DFT results

We ran ωB97M-V without VV10//ωB97X-D3(BJ) on gaseous RhCp(C2Me2)(CO) (name: (2-butyne)(carbonyl)(cyclopentadienyl)rhodium) (remark: not checked against measurements) and found that its electronic contribution to the mean static polarizability is 22.4 Å³.

When a H interstitial (H_i) in zinc-blende aluminium phosphide is calculated with HSE06, the highest stable charge state is 1 e and the minimum stable charge state is -1 e.

We ran r²SCAN + transition-state theory with r²SCAN vibrations on tetragonal W5Si3 (pentatungsten trisilicide) [#140] (0.2 at.% excess Si) (remark: this method missed its lab check on diffusion in compounds; leaves out a mechanism that could be faster; a lower path may exist) and found that its Ea(W, ⊥ c, 300 °C) for net transport, non-tracer is 4.52 eV, its log10 of the mass-transport (not tracer) diffusion coefficient of W in cm²/s at 100 °C in the basal plane is -62.6, its log10 of the mass-transport (not tracer) diffusion coefficient of W in cm²/s at 300 °C in the basal plane is -41.3, its log10 of the mass-transport (not tracer) diffusion coefficient of W in cm²/s at 400 °C in the basal plane is -35.4, its D0,⟂c(W), net-transport diffusion coefficient, not tracer is 0.03 cm²/s and its basal-plane activation volume ΔV* of the net-transport diffusion coefficient of W (not the tracer coefficient) is 0.76 atomic volumes.

We ran PBEsol on cubic Os3Sn7 [#229] (r2SCAN structure) and found that its Fermi velocity averaged over the Fermi surface is 3.29 ×10⁵ m/s.

When the reaction O-HfCl3* + iPrOH → O-HfCl2(OiPr)* + HCl (co-reactant's ligand exchange; following O-H* + HfCl4 → O-HfCl3* + HCl; the grafted Hf is bonded to one O and one OH of the surface) on hydroxylated (101) surface of α-cristobalite SiO2, 4.9 OH nm⁻², all single silanols (1.63 nm² cell) is calculated with transition-state theory on ωB97M-V//r²SCAN+rVV10 (remark: r2SCAN+rVV10 missed its lab check on barriers; the products lie above the transition state), the log10 k (s⁻¹) for barrier crossing from the adsorbed state, 400 °C is 5.3.

When Ti guest atoms at the symmetric (10-12)[1-210] tilt boundary of hcp Ru (substituting for Ru, 5.84 solute atoms per nm²) is calculated with LAK + Landauer transport (remark: the same calculation in r2SCAN missed its lab check on pure metals' clean boundaries; may not be converged), the ΔRA relative to the clean boundary is 0.125 fΩ m², the resistance-area product is 0.675 fΩ m², the ⟨R⟩, average electron reflection probability is 54.1 % and the area-normalized Landauer conductance is 0.8017 ×10¹⁵ S/m².

We ran r2SCAN on an O atom (bonded to 1 In and 2 Ga; 3.58 Å from the defect) at an O vacancy (charge 0; the missing O was bonded to 2 In and 1 Zn; nearest metals In at 1.6 Å, In at 1.7 Å, Zn at 2.2 Å, Ga at 3.2 Å and Zn at 3.3 Å) in amorphous InGaZnO4 of low density (5.24 g/cm³) (remark: such values missed their lab check; a learned potential made the glass) and found that its C_Q (e²qQ/h) of ¹⁷O is 3.83 MHz and its quadrupolar asymmetry parameter ηQ is 0.29.

We ran RPBE//rev-vdW-DF2 on CH3N(C)CH2 adsorbed on Rh(111) (remark: the same calculation in rev-vdW-DF2 missed its lab check) and found that its ΔE_form with CH4, NH3 and H2 gases as the energy reference is 4.41 eV.

We ran HSE06 on r²SCAN geometries on a Zn atom (bonded to 4 O and 1 H; to 5 O without the defect; 1.77 Å from the defect) at an O vacancy holding one H (charge -1; as H on metal; the missing O was bonded to 4 Zn; nearest metals Zn at 1.9 Å, Zn at 2.1 Å, Zn at 2.1 Å, Zn at 2.8 Å and Zn at 3.0 Å) in non-crystalline In–Ga–Zn oxide with [In]:[Ga]:[Zn] = 1:1:4 (remark: such values missed their lab check; a learned potential made the glass; it may ionize in a larger cell; metals trap two of the electrons, and in HSE06 such forms are almost never as stable as charge +1) and found that its ⁶⁷Zn C_Q is -14.1 MHz.

When the gas-phase reaction InMe2(NHiPr) → InHMe2 + HN=CMe2 is calculated with PBE0-D3(BJ), the magnitude of the imaginary frequency at the transition state is 711 1/cm, the C···H separation in the TS structure for the bond undergoing scission is 1.680 Å, the In···N separation in the TS structure for the bond undergoing scission is 2.281 Å and the r‡(In···H), forming is 1.900 Å.

When the elementary step SiH3SiHSiH3* → SiH3SiH* + SiH3* on Ni-terminated δ-phase Ni2Si(100) (b < a < c setting) is calculated with rev-vdW-DF2 (remark: this method missed its lab check; a bond is so stretched that an adsorbate may be little more than its pieces; the barrier may be too low, as DFT didn't follow the whole path; only an estimate, as no saddle converged), the ETS − EIS, with the adsorbed reactant as initial state is 0.47 eV.

We ran PBE0-D3(BJ)//ωB97X-D3(BJ) on the gas-phase dissociation Ge(O)Me → GeO + CH3 (remark: not checked against measurements) and found that its BDE at 0 K is 0.69 eV.

When the reaction SiHCl* → Si* + HCl(g) (elimination from an adsorbed fragment; the group's Cl leaves with one of its own H atoms) bridging the two atoms of one dimer (Ge and Ge) on (001)-(2×1) surface of Si with a Ge surface layer one atom thick, clean away from the reaction site (2.36 nm² cell) is calculated with RPBE//r²SCAN+rVV10 (remark: not checked against measurements), the Ea is 2.10 eV, the Ea,rev (from an intermediate) is 0.60 eV and the overall kinetic barrier for reaction and desorption (largest cumulative climb between any state and a later one) is 2.10 eV.

We ran DD-r²SCAN on Ge-site Ag (AgGe) in tetragonal germania (in its lowest form at each charge) (remark: not checked against measurements) and found that its relaxation volume ΔV_rel of the -1 charge state, Fermi energy at the valence band edge is 9.6 Å³ and its relaxation volume at charge -1, Fermi level at the bottom of the conduction band is 1.2 Å³.

When anatase TiO2 with 1 Be for Ti and 2 interstitial H in 8 formula units (lowest arrangement found, stress-free, space group P1, the ideal anatase cell's axes a ≤ b) is calculated with PBEsol (remark: not checked against measurements; includes local shifts around the defects), the average polar displacement of Ti along a is 0.053 Å, the average b-axis polar displacement of titanium atoms is 0.004 Å, the average polar displacement of Ti along c is 0.055 Å and the ionic polarisation using formal charges is 13.5 μC cm⁻².

When the reaction Ta((CH3)3CN)(N(CH3)2)3(NH2)* → Ta((CH3)3CN)(N(CH3)2)3(NH)* + H* on N-terminated ε-TaN(10-11) is calculated with harmonic transition-state theory on optB88-vdW//rev-vdW-DF2 (remark: the same calculation in rev-vdW-DF2 missed its lab check on barriers), the lg(k_fwd/s⁻¹) at 200 °C is 6.5, the lg(k_fwd/s⁻¹) at 300 °C is 7.7, the lg(k_fwd/s⁻¹) at 400 °C is 8.5 and the lg(k_rev/s⁻¹) at 300 °C, site-normalised, unit coverages is -4.0.

We ran r²SCAN+rVV10 on Si2H6 on TiN(111) with θ(O) = 1 ML in the next N lattice positions and θ(H) = 1/3 ML on top of the O (coverage 1.08 per nm², intact) (remark: an idealized termination) and found that its ΔWF on adsorption is 0.14 eV.

We ran PBEsol on the band of the torsion of NH2 bonded to Al (mixed with the rock of NH2 bonded to Al; wag of NH2 bonded to Al; one mode per cell) on AlN(10-10), with one NH2 on each top Al and one H on each top N (0.9 nm² cell) and found that its harmonic wavenumber is 611 1/cm.

When interstitial H in amorphous In-Ga-Zn oxide (In:Ga:Zn = 1:3:6) is calculated with HSE06 (relaxed in HSE06) (remark: a learned potential made the glass; not checked against measurements; the RPA puts such levels lower in energy; some of its traps are shallow in r2SCAN, and may ionise in a larger cell), the standard deviation over samples of the +1/-1 occupancy level, each charge at its most stable site is 0.25 eV.

We ran rev-vdW-DF2//r²SCAN+rVV10 on dimethylbis(methylcyclopentadienyl)hafnium adsorbed on a full inhibitor layer of aniline (bound by aniline + OH* → C6H6N* + H2O; 4.2 per nm²), less one molecule per cell, on amorphous HfO2 surface bearing 6.7 OH groups per nm² (1.19 nm² cell) (remark: not checked against measurements; one patch of a glass that a learned potential made) and found that its non-dissociative adsorption energy (negative if bound) is -0.72 eV.

When a C interstitial (C_i) in β-silicon nitride (net spin 1 μB at charge -1 and 0 μB at charge -2, in a metastable form at charge -2) is calculated with r2SCAN (remark: this method missed its lab check), the ε(-1/-2) − Ev is 3.18 eV and the Ec − ε(-1/-2) is 1.81 eV.

We ran harmonic transition-state theory on r²SCAN+rVV10//rev-vdW-DF2 on the decomposition Si3H8* → SiH3SiH2SiH2* + H* over MnP-structured RhSi (011), Si termination, axes b < a < c (remark: the same calculation in rev-vdW-DF2 missed its lab check on barriers; it probably has a faster way to split; no saddle, as the path falls straight to the products) and found that its lg(k_fwd/s⁻¹) at 200 °C is 11.1, its lg(k_fwd/s⁻¹) at 300 °C is 11.5, its lg(k_fwd/s⁻¹) at 400 °C is 11.8, its lg(k_rev/s⁻¹) at 300 °C, site-normalised, unit coverages is 1.1 and its log10 of the reactive sticking coefficient at 300 °C is 0.0.

When the reaction CH3* + H* → CH4(g) (recombinative desorption) at two bonded surface atoms (Ge-CH3 and Sn-H) on otherwise hydrogen-terminated Ge(110) surface (1.36 nm² cell) is calculated with r²SCAN+rVV10 (remark: the surface rearranged as it relaxed), the TS distance between the C and H atoms that become bonded is 1.58 Å, the TS bond length of the Ge–C bond that is cleaved is 2.21 Å, the TS bond length of the Sn–H bond that is cleaved is 2.26 Å and the lower bound on the imaginary vibrational wavenumber of the transition state is 1180 1/cm.

We ran PBEsol on r²SCAN geometries on an excess Mo atom in non-crystalline Al2O3 (charge +3, Fermi level at mid-gap, mean over cells' lowest sites) (remark: not checked against measurements; a learned potential made the glass; the glass settled further in some cells; this method may prefer other sites) and found that its formation energy with μ_Mo = E(bulk Mo) is 2.60 eV and its solution energy relative to a free molybdenum atom is -4.52 eV.